Relaxed structures from a DFT study of these cases, among others:
- the reaction 1/2 Cl2(g) → Cl(surface) on initially bare Ag(111), after adsorbing 1.2 Cl per nm²
- the reaction Cl(g) → Cl(surface) on initially bare Ag(111), after adsorbing 1.2 Cl per nm²
- the reaction HCl(g) → Cl(surface) + 1/2 H2(g) on initially bare Ag(111), after adsorbing 1.2 Cl per nm²
- the removal of one surface atom as Ag(g) on initially bare Ag(111), after adsorbing 1.2 Cl per nm²
- the removal of one surface atom as AgCl(g) on initially bare Ag(111), after adsorbing 1.2 Cl per nm²
- the removal of one surface atom as Ag(g) on bare Ag(111)
- the reaction 1/2 Cl2(g) → Cl(surface) on initially bare Ag(111), after adsorbing 3.5 Cl per nm²
- the reaction Cl(g) → Cl(surface) on initially bare Ag(111), after adsorbing 3.5 Cl per nm²

They can include metastable forms and reference structures, such as a clean host or a free molecule. Learned potentials proposed many of the starting structures, and made any amorphous part.

The surface at one coverage (Ag60Cl), relaxed in r2SCAN+rVV10 with the first 24 atoms held:
61
Lattice="9.9855 0 0 -4.9928 8.6477 0 0 0 29" pbc="T T F"
Ag 3.329 0 2
Ag 8.321 0 2
Ag 0.832 1.441 2
Ag 5.825 1.441 2
Ag -1.664 2.883 2
Ag 3.329 2.883 2
Ag 0.832 4.324 2
Ag 5.825 4.324 2
Ag -1.664 5.765 2
Ag 3.329 5.765 2
Ag -4.161 7.206 2
Ag 0.832 7.206 2
Ag 1.664 0 4.354
Ag 6.657 0 4.354
Ag -0.832 1.441 4.354
Ag 4.161 1.441 4.354
Ag 1.664 2.883 4.354
Ag 6.657 2.883 4.354
Ag -0.832 4.324 4.354
Ag 4.161 4.324 4.354
Ag -3.329 5.765 4.354
Ag 1.664 5.765 4.354
Ag -0.832 7.206 4.354
Ag 4.161 7.206 4.354
Ag 2.495 1.42 6.7
Ag 7.487 1.438 6.7
Ag -0.005 2.875 6.69
Ag 4.986 2.87 6.689
Ag 2.484 4.311 6.689
Ag 7.485 4.316 6.69
Ag -0.007 5.752 6.691
Ag 4.975 5.753 6.7
Ag -2.501 7.19 6.689
Ag 2.485 7.194 6.688
Ag -0.005 8.631 6.688
Ag 4.985 8.636 6.689
Ag 0.816 1.419 9.014
Ag 5.809 1.415 9.014
Ag 3.314 2.86 9.014
Ag 8.317 2.875 9.048
Ag 0.813 4.308 9.049
Ag 5.814 4.298 9.013
Ag -1.669 5.741 9.048
Ag 3.295 5.74 9.046
Ag 0.814 7.175 9.048
Ag 5.813 7.182 9.014
Ag -1.668 8.606 9.047
Ag 3.313 8.62 9.014
Ag 6.656 0 11.35
Ag 1.663 2.833 11.345
Ag 6.613 5.74 11.345
Ag 4.148 1.432 11.365
Ag 9.142 1.399 11.365
Ag 6.625 2.853 11.365
Ag -0.884 4.237 11.401
Ag 4.158 4.288 11.362
Ag 1.721 5.741 11.399
Ag -0.882 7.244 11.4
Ag 4.158 7.192 11.365
Ag -3.359 8.628 11.363
Cl -0.016 5.736 13.371

The surface at one coverage (Ag60Cl3), relaxed in r2SCAN+rVV10 with the first 24 atoms held:
63
Lattice="9.9855 0 0 -4.9928 8.6477 0 0 0 29" pbc="T T F"
Ag 3.329 0 2
Ag 8.321 0 2
Ag 0.832 1.441 2
Ag 5.825 1.441 2
Ag -1.664 2.883 2
Ag 3.329 2.883 2
Ag 0.832 4.324 2
Ag 5.825 4.324 2
Ag -1.664 5.765 2
Ag 3.329 5.765 2
Ag -4.161 7.206 2
Ag 0.832 7.206 2
Ag 1.664 0 4.354
Ag 6.657 0 4.354
Ag -0.832 1.441 4.354
Ag 4.161 1.441 4.354
Ag 1.664 2.883 4.354
Ag 6.657 2.883 4.354
Ag -0.832 4.324 4.354
Ag 4.161 4.324 4.354
Ag -3.329 5.765 4.354
Ag 1.664 5.765 4.354
Ag -0.832 7.206 4.354
Ag 4.161 7.206 4.354
Ag 2.489 1.422 6.691
Ag 7.488 1.433 6.687
Ag -0.002 2.876 6.69
Ag 4.997 2.871 6.692
Ag 2.487 4.322 6.707
Ag 7.493 4.312 6.702
Ag -0.008 5.757 6.691
Ag 4.982 5.754 6.689
Ag -2.505 7.194 6.687
Ag 2.49 7.2 6.69
Ag -0.01 8.645 6.714
Ag 4.984 8.629 6.701
Ag 0.813 1.415 9.019
Ag 3.323 2.854 8.989
Ag 5.825 4.309 9.02
Ag 0.821 7.189 9.034
Ag 3.31 8.628 9.05
Ag 5.834 1.428 9.059
Ag 8.319 2.862 9.057
Ag 0.808 4.317 9.053
Ag -1.671 5.753 9.051
Ag 3.314 5.764 9.054
Ag 5.811 7.179 9.056
Ag -1.691 8.613 9.059
Ag 4.135 1.447 11.35
Ag 1.68 2.861 11.332
Ag 4.138 4.279 11.331
Ag 1.704 0.007 11.395
Ag 6.652 0.016 11.379
Ag 9.131 1.464 11.364
Ag 6.598 2.833 11.396
Ag -0.776 4.3 11.388
Ag 1.68 5.699 11.398
Ag 6.615 5.777 11.364
Ag 4.121 7.127 11.385
Ag -0.876 7.2 11.381
Cl -2.484 4.338 13.347
Cl 4.942 8.623 13.346
Cl 0.817 7.2 13.368

The surface at one coverage (Ag60Cl3), relaxed in r2SCAN+rVV10 with the first 24 atoms held:
63
Lattice="9.9855 0 0 -4.9928 8.6477 0 0 0 29" pbc="T T F"
Ag 3.329 0 2
Ag 8.321 0 2
Ag 0.832 1.441 2
Ag 5.825 1.441 2
Ag -1.664 2.883 2
Ag 3.329 2.883 2
Ag 0.832 4.324 2
Ag 5.825 4.324 2
Ag -1.664 5.765 2
Ag 3.329 5.765 2
Ag -4.161 7.206 2
Ag 0.832 7.206 2
Ag 1.664 0 4.354
Ag 6.657 0 4.354
Ag -0.832 1.441 4.354
Ag 4.161 1.441 4.354
Ag 1.664 2.883 4.354
Ag 6.657 2.883 4.354
Ag -0.832 4.324 4.354
Ag 4.161 4.324 4.354
Ag -3.329 5.765 4.354
Ag 1.664 5.765 4.354
Ag -0.832 7.206 4.354
Ag 4.161 7.206 4.354
Ag 2.491 1.433 6.732
Ag 7.494 1.432 6.716
Ag -0.006 2.877 6.696
Ag 4.991 2.874 6.695
Ag 2.49 4.318 6.695
Ag 7.484 4.315 6.692
Ag 4.983 5.748 6.715
Ag -0.01 5.765 6.716
Ag -2.503 7.195 6.695
Ag 2.491 7.198 6.692
Ag -0.002 8.64 6.696
Ag 4.986 8.636 6.695
Ag 0.796 1.424 9.045
Ag 5.822 1.426 9.039
Ag 3.332 2.889 9.045
Ag 0.82 4.314 9.039
Ag 5.812 7.184 9.039
Ag -1.661 8.608 9.045
Ag 8.313 2.875 9.07
Ag 5.823 4.3 9.069
Ag -1.684 5.745 9.069
Ag 3.308 5.751 9.07
Ag 0.829 7.196 9.07
Ag 3.321 8.621 9.07
Ag 1.665 0.003 11.358
Ag -0.765 1.425 11.417
Ag 4.13 1.424 11.358
Ag 1.664 2.848 11.358
Ag 6.61 2.898 11.389
Ag 4.113 4.243 11.414
Ag -0.85 4.261 11.388
Ag 1.7 5.733 11.389
Ag -3.293 5.766 11.389
Ag 4.142 7.238 11.388
Ag -0.88 7.256 11.417
Ag 1.618 8.601 11.388
Cl 7.466 1.424 13.37
Cl -0.005 5.737 13.371
Cl 4.988 5.759 13.369

The surface at one coverage (Ag60Cl4), relaxed in r2SCAN+rVV10 with the first 24 atoms held:
64
Lattice="9.9855 0 0 -4.9928 8.6477 0 0 0 29" pbc="T T F"
Ag 3.329 0 2
Ag 8.321 0 2
Ag 0.832 1.441 2
Ag 5.825 1.441 2
Ag -1.664 2.883 2
Ag 3.329 2.883 2
Ag 0.832 4.324 2
Ag 5.825 4.324 2
Ag -1.664 5.765 2
Ag 3.329 5.765 2
Ag -4.161 7.206 2
Ag 0.832 7.206 2
Ag 1.664 0 4.354
Ag 6.657 0 4.354
Ag -0.832 1.441 4.354
Ag 4.161 1.441 4.354
Ag 1.664 2.883 4.354
Ag 6.657 2.883 4.354
Ag -0.832 4.324 4.354
Ag 4.161 4.324 4.354
Ag -3.329 5.765 4.354
Ag 1.664 5.765 4.354
Ag -0.832 7.206 4.354
Ag 4.161 7.206 4.354
Ag 2.487 1.432 6.689
Ag 7.484 1.439 6.693
Ag -0.008 2.868 6.709
Ag 4.988 2.874 6.706
Ag 2.497 4.318 6.693
Ag 7.486 4.311 6.689
Ag -0.006 5.763 6.693
Ag 4.983 5.755 6.689
Ag -2.501 7.198 6.706
Ag 2.488 7.192 6.709
Ag -0.003 8.635 6.689
Ag 4.994 8.642 6.693
Ag 5.819 1.418 9.036
Ag 3.311 2.865 9.036
Ag 0.826 4.313 9.02
Ag 5.816 4.308 9.045
Ag -1.671 5.742 9.036
Ag 5.807 7.189 9.036
Ag -1.673 8.632 9.045
Ag 3.322 8.637 9.02
Ag 0.826 1.42 9.073
Ag 8.305 2.866 9.073
Ag 3.322 5.743 9.073
Ag 0.816 7.19 9.073
Ag 1.628 0.018 11.384
Ag -0.83 1.445 11.381
Ag 4.127 1.385 11.353
Ag 1.672 2.84 11.373
Ag 6.691 2.86 11.384
Ag -0.873 4.31 11.373
Ag 4.124 4.342 11.384
Ag 6.624 5.708 11.352
Ag 1.667 5.769 11.381
Ag -0.798 7.184 11.384
Ag 4.168 7.164 11.373
Ag 1.623 8.634 11.373
Cl 4.968 2.839 13.336
Cl -2.522 7.162 13.335
Cl 0.82 4.303 13.361
Cl 3.316 8.626 13.361

The surface at one coverage (Ag60Cl4), relaxed in r2SCAN+rVV10 with the first 24 atoms held:
64
Lattice="9.9855 0 0 -4.9928 8.6477 0 0 0 29" pbc="T T F"
Ag 3.329 0 2
Ag 8.321 0 2
Ag 0.832 1.441 2
Ag 5.825 1.441 2
Ag -1.664 2.883 2
Ag 3.329 2.883 2
Ag 0.832 4.324 2
Ag 5.825 4.324 2
Ag -1.664 5.765 2
Ag 3.329 5.765 2
Ag -4.161 7.206 2
Ag 0.832 7.206 2
Ag 1.664 0 4.354
Ag 6.657 0 4.354
Ag -0.832 1.441 4.354
Ag 4.161 1.441 4.354
Ag 1.664 2.883 4.354
Ag 6.657 2.883 4.354
Ag -0.832 4.324 4.354
Ag 4.161 4.324 4.354
Ag -3.329 5.765 4.354
Ag 1.664 5.765 4.354
Ag -0.832 7.206 4.354
Ag 4.161 7.206 4.354
Ag 2.492 1.434 6.724
Ag 7.485 1.434 6.724
Ag -0.004 2.876 6.691
Ag 4.988 2.876 6.691
Ag 2.493 4.317 6.691
Ag 7.485 4.317 6.691
Ag -0.004 5.758 6.724
Ag 4.988 5.758 6.724
Ag -2.501 7.2 6.691
Ag 2.492 7.2 6.691
Ag -0.004 8.641 6.691
Ag 4.989 8.641 6.691
Ag 0.812 1.429 9.056
Ag 5.805 1.428 9.056
Ag 3.327 2.88 9.056
Ag 8.32 2.881 9.056
Ag 0.831 4.3 9.056
Ag 5.824 4.3 9.056
Ag -1.684 5.753 9.056
Ag 3.308 5.752 9.056
Ag 0.831 7.204 9.056
Ag 5.823 7.204 9.056
Ag -1.665 8.624 9.056
Ag 3.328 8.624 9.056
Ag -0.791 1.429 11.383
Ag 4.201 1.429 11.384
Ag 1.634 2.912 11.383
Ag 6.626 2.912 11.383
Ag -0.862 4.271 11.382
Ag 4.13 4.272 11.382
Ag -3.287 5.753 11.383
Ag 1.705 5.753 11.383
Ag -0.862 7.236 11.383
Ag 4.13 7.235 11.383
Ag -3.359 8.595 11.382
Ag 1.634 8.595 11.382
Cl 2.489 1.43 13.355
Cl 7.483 1.431 13.355
Cl -0.007 5.752 13.355
Cl 4.987 5.754 13.355

The surface at one coverage (Ag60Cl6), relaxed in r2SCAN+rVV10 with the first 24 atoms held:
66
Lattice="9.9855 0 0 -4.9928 8.6477 0 0 0 29" pbc="T T F"
Ag 3.329 0 2
Ag 8.321 0 2
Ag 0.832 1.441 2
Ag 5.825 1.441 2
Ag -1.664 2.883 2
Ag 3.329 2.883 2
Ag 0.832 4.324 2
Ag 5.825 4.324 2
Ag -1.664 5.765 2
Ag 3.329 5.765 2
Ag -4.161 7.206 2
Ag 0.832 7.206 2
Ag 1.664 0 4.354
Ag 6.657 0 4.354
Ag -0.832 1.441 4.354
Ag 4.161 1.441 4.354
Ag 1.664 2.883 4.354
Ag 6.657 2.883 4.354
Ag -0.832 4.324 4.354
Ag 4.161 4.324 4.354
Ag -3.329 5.765 4.354
Ag 1.664 5.765 4.354
Ag -0.832 7.206 4.354
Ag 4.161 7.206 4.354
Ag 2.488 1.441 6.696
Ag 7.483 1.432 6.695
Ag -0.013 2.865 6.695
Ag 4.991 2.881 6.704
Ag 2.489 4.313 6.695
Ag 7.473 4.314 6.701
Ag 4.991 5.747 6.7
Ag -0.012 5.763 6.695
Ag -2.501 7.197 6.694
Ag 2.487 7.187 6.694
Ag 0.004 8.64 6.696
Ag 4.997 8.636 6.694
Ag 0.815 4.308 9.015
Ag -1.671 8.635 9.012
Ag 3.322 8.627 9.011
Ag 0.822 1.425 9.061
Ag 5.826 1.448 9.057
Ag 3.332 2.886 9.057
Ag 8.285 2.869 9.058
Ag 5.814 4.306 9.144
Ag -1.699 5.746 9.057
Ag 3.332 5.727 9.054
Ag 0.823 7.19 9.06
Ag 5.827 7.167 9.054
Ag 4.104 1.341 11.316
Ag -0.749 4.306 11.32
Ag 4.104 7.271 11.309
Ag -0.807 1.466 11.356
Ag 1.674 2.813 11.358
Ag 1.675 5.8 11.356
Ag -0.807 7.146 11.356
Ag -3.394 8.64 11.355
Ag 1.6 8.619 11.354
Ag 6.666 2.825 11.525
Ag 4.107 4.309 11.517
Ag -3.32 5.79 11.518
Cl 7.968 0.575 13.354
Cl 4.778 2.544 13.36
Cl -2.138 4.317 13.359
Cl 1.466 4.308 13.353
Cl 4.782 6.088 13.358
Cl -2.004 8.064 13.353

The surface at one coverage (Ag60Cl9), relaxed in r2SCAN+rVV10 with the first 24 atoms held:
69
Lattice="9.9855 0 0 -4.9928 8.6477 0 0 0 29" pbc="T T F"
Ag 3.329 0 2
Ag 8.321 0 2
Ag 0.832 1.441 2
Ag 5.825 1.441 2
Ag -1.664 2.883 2
Ag 3.329 2.883 2
Ag 0.832 4.324 2
Ag 5.825 4.324 2
Ag -1.664 5.765 2
Ag 3.329 5.765 2
Ag -4.161 7.206 2
Ag 0.832 7.206 2
Ag 1.664 0 4.354
Ag 6.657 0 4.354
Ag -0.832 1.441 4.354
Ag 4.161 1.441 4.354
Ag 1.664 2.883 4.354
Ag 6.657 2.883 4.354
Ag -0.832 4.324 4.354
Ag 4.161 4.324 4.354
Ag -3.329 5.765 4.354
Ag 1.664 5.765 4.354
Ag -0.832 7.206 4.354
Ag 4.161 7.206 4.354
Ag 2.5 1.434 6.679
Ag 7.491 1.443 6.708
Ag -0.019 2.896 6.688
Ag 4.997 2.869 6.709
Ag 2.477 4.317 6.703
Ag 7.474 4.317 6.731
Ag 4.98 5.737 6.701
Ag -0.001 5.77 6.733
Ag -2.496 7.186 6.702
Ag 2.492 7.196 6.718
Ag 0.019 8.63 6.706
Ag 4.976 8.63 6.683
Ag 3.356 0.035 8.975
Ag 0.825 1.421 8.955
Ag 3.319 2.88 9.049
Ag 5.754 7.192 8.977
Ag 5.825 1.416 9.084
Ag 8.306 2.872 9.119
Ag 0.807 4.295 9.115
Ag 5.822 4.304 9.113
Ag -1.645 5.705 9.085
Ag 3.325 5.752 9.079
Ag 0.843 7.167 9.134
Ag 3.321 8.644 9.096
Cl -2.643 7.425 11.058
Ag 0.084 2.541 11.33
Ag 4.961 0.008 11.403
Ag 7.438 1.396 11.433
Ag 5.005 2.919 11.416
Ag 2.521 4.354 11.366
Ag 4.96 5.817 11.431
Ag 7.504 4.272 11.535
Ag 2.453 7.194 11.492
Ag 0.025 5.68 11.551
Cl 2.6 1.828 12.136
Cl 9.383 0.013 12.522
Cl -0.57 3.812 13.434
Cl 6.264 5.489 13.569
Cl -0.341 7.411 13.587
Cl 6.143 2.084 13.651
Cl 2.701 5.461 13.686
Ag -3.163 7.942 13.88
Ag 4.063 1.259 14.643
Ag 1.843 3.286 14.557
Cl 1.867 1.091 15.729

The surface at one coverage (Ag60Cl12), relaxed in r2SCAN+rVV10 with the first 24 atoms held:
72
Lattice="9.9855 0 0 -4.9928 8.6477 0 0 0 29" pbc="T T F"
Ag 3.329 0 2
Ag 8.321 0 2
Ag 0.832 1.441 2
Ag 5.825 1.441 2
Ag -1.664 2.883 2
Ag 3.329 2.883 2
Ag 0.832 4.324 2
Ag 5.825 4.324 2
Ag -1.664 5.765 2
Ag 3.329 5.765 2
Ag -4.161 7.206 2
Ag 0.832 7.206 2
Ag 1.664 0 4.354
Ag 6.657 0 4.354
Ag -0.832 1.441 4.354
Ag 4.161 1.441 4.354
Ag 1.664 2.883 4.354
Ag 6.657 2.883 4.354
Ag -0.832 4.324 4.354
Ag 4.161 4.324 4.354
Ag -3.329 5.765 4.354
Ag 1.664 5.765 4.354
Ag -0.832 7.206 4.354
Ag 4.161 7.206 4.354
Ag 0.006 0.017 6.701
Ag 2.484 1.441 6.709
Ag 7.491 1.447 6.694
Ag -0.006 2.879 6.745
Ag 4.991 2.877 6.683
Ag 2.491 4.334 6.686
Ag 7.47 4.313 6.721
Ag -0.004 5.764 6.685
Ag 4.978 5.759 6.71
Ag -2.494 7.203 6.689
Ag 2.512 7.199 6.707
Ag 0.012 8.636 6.697
Ag 3.317 0.001 8.998
Ag 5.786 1.444 8.986
Ag 3.312 2.893 9.025
Ag -1.64 5.777 9
Ag 5.831 7.169 8.977
Ag 3.335 8.64 8.989
Ag 0.846 1.474 9.123
Ag -1.651 2.905 9.065
Ag 0.819 4.337 9.058
Ag 5.759 4.306 9.079
Ag 3.32 5.771 9.132
Ag 0.863 7.18 9.06
Cl 7.397 1.457 11.119
Cl -4.515 8.302 11.278
Ag 4.827 2.755 11.395
Ag 2.492 4.349 11.361
Cl -2.345 4.891 11.386
Cl 4.068 0.001 11.466
Ag 0.15 5.883 11.464
Ag 2.569 7.304 11.459
Ag 4.955 5.596 11.562
Cl 0.662 2.857 12.328
Ag -2.646 7.846 13.256
Ag 2.744 2.829 13.842
Ag 2.995 5.696 13.821
Cl 5.284 2.443 13.9
Cl 2.8 8.247 13.911
Ag 7.563 4.166 14.023
Cl 5.726 5.993 14.062
Cl -0.224 6.095 14.053
Ag 0.095 8.591 14.209
Ag -0.004 0.884 14.304
Cl 2.328 0.683 15.34
Cl -1.5 2.615 15.738
Ag 0.619 3.693 15.701
Cl 2.829 4.511 16.031

The surface at one coverage (Ag60Cl18), relaxed in r2SCAN+rVV10 with the first 24 atoms held:
78
Lattice="9.9855 0 0 -4.9928 8.6477 0 0 0 29" pbc="T T F"
Ag 3.329 0 2
Ag 8.321 0 2
Ag 0.832 1.441 2
Ag 5.825 1.441 2
Ag -1.664 2.883 2
Ag 3.329 2.883 2
Ag 0.832 4.324 2
Ag 5.825 4.324 2
Ag -1.664 5.765 2
Ag 3.329 5.765 2
Ag -4.161 7.206 2
Ag 0.832 7.206 2
Ag 1.664 0 4.354
Ag 6.657 0 4.354
Ag -0.832 1.441 4.354
Ag 4.161 1.441 4.354
Ag 1.664 2.883 4.354
Ag 6.657 2.883 4.354
Ag -0.832 4.324 4.354
Ag 4.161 4.324 4.354
Ag -3.329 5.765 4.354
Ag 1.664 5.765 4.354
Ag -0.832 7.206 4.354
Ag 4.161 7.206 4.354
Ag 5.005 0.003 6.696
Ag 9.982 0.004 6.723
Ag 2.49 1.433 6.709
Ag 7.491 1.429 6.682
Ag 0.02 2.885 6.7
Ag 4.978 2.894 6.698
Ag 2.502 4.33 6.696
Ag 7.482 4.297 6.701
Ag -0.017 5.774 6.716
Ag 5.003 5.774 6.727
Ag -2.504 7.206 6.69
Ag 2.5 7.196 6.726
Ag 5.835 1.531 8.972
Ag -1.57 2.879 8.986
Ag 3.249 2.879 8.993
Ag 0.78 4.358 8.996
Ag -1.724 5.681 8.997
Ag 3.384 5.781 9.047
Ag -4.165 7.258 9.048
Ag -1.627 8.573 8.973
Ag 3.341 8.624 9.034
Cl 5.726 4.418 9.812
Cl 0.974 7.339 9.76
Cl 0.75 1.308 9.974
Cl 4.035 1.387 11.039
Cl 7.499 1.671 11.088
Cl 2.29 4.384 11.138
Cl -2.476 6.933 11.309
Ag -0.058 5.741 11.548
Cl 4.205 7.225 11.764
Ag 7.057 4.324 12.157
Ag 0.059 1.101 12.518
Ag 2.773 0.342 13.092
Cl -0.555 3.757 13.096
Ag 5.721 1.347 13.257
Ag 1.969 2.994 13.421
Cl 4.873 3.732 13.461
Ag 2.713 6.587 13.634
Cl 0.191 7.483 13.57
Ag 5.661 7.253 13.969
Cl 8.022 0.88 14.412
Cl -2.658 5.448 15.103
Ag 0.907 1.101 15.279
Ag 3.64 1.91 15.3
Cl 2.204 4.857 15.376
Ag -1.987 7.909 15.611
Ag 4.823 5.041 15.937
Ag -0.302 5.018 16.155
Ag 2.156 7.88 16.284
Ag 7.457 2.509 16.486
Cl 4.692 7.528 16.632
Cl -0.12 2.612 17.053
Cl 5.118 2.724 17.142
Cl -0.082 7.439 17.231
